Simulation summary

r²SCAN gives monoclinic MnHg₂In₄Sn₂ (C2/m, monoclinic) a largest site-resolved magnetic moment of 3.88 μ_B, a J_s of 0.00 T, a spin polarization ratio at the Fermi energy (absolute value) of 0.00 % and a min(E_non-FM) − E_FM of -24 meV per magnetic atom.
GGA-PBEsol gives hexagonal FeAl₃N₄ (P6₃mc, hexagonal) a largest site-resolved magnetic moment of 3.36 μ_B, a J_s of 0.00 T and a min(E_non-FM) − E_FM of -73 meV per magnetic atom.